Simulation summary

When the reaction of the H$_2$PO$_4$⁻ anion with Al(OH)$_2$(H$_2$O)–NHAl(OH)$_2$(H$_2$O) (model compound for AlN) that cleaves the Al–N linkage in water (pathway with the entering group first bound to the metal, at 1 M etchant with 3 more explicit waters) is calculated with LC-ωPBE-D3(BJ)/SMD//B3LYP-D4 (remark: this method missed its lab check; includes the metal's uptake of water; the metal may hold too few waters; forms with a further bridge, which can be much lower, were left out), the Gibbs energy of the reactant complex relative to the separated reactants (25 °C) is -22.3 kJ/mol, the Gibbs energy of the first transition state relative to the separated reactants (Al-O forms, 25 °C) is 4.0 kJ/mol, the Gibbs energy of the intermediate relative to the separated reactants (with the bond whole and a new group other than water on the metal, 25 °C) is -42.8 kJ/mol, the Gibbs energy of the second transition state relative to the separated reactants (Al-N breaks, 25 °C) is 6.6 kJ/mol and the Gibbs energy of the product complex relative to the separated reactants (25 °C) is -76.8 kJ/mol.